DFT results

Formula  Space group  Theory  Result
RbCaScCl6  P-31c  r2SCAN+rVV10  formation energy -2.58 eV/atom
YVRu2  P4/mmm  r²SCAN  volume 16.4 Å³/atom